Computed values

hydrogenated amorphous carbon (a-C:H, 36 at.% H, C96H54 cell), reaction C-C + HBr → C-Br + H-C of one molecule with one C-C bond, at one 1.57 Å bond picked as typical, with the attacked C bonded to 1 H and 3 C, and the leaving C to 4 C at angles of 98°, 104° and 121° to the bond, at the transition state; r²SCAN+rVV10 (remark: the glass is a bond-switching model; the highest of 2 saddles; the product is barely a minimum); r(C_attacked···C_leaving): 2.66 Å; C···Br separation of the attacked centre and the guest molecule's Br: 2.38 Å; d(Br_molecule–H_transferred): 2.62 Å; C(leaving)–H(transferred) distance: 1.09 Å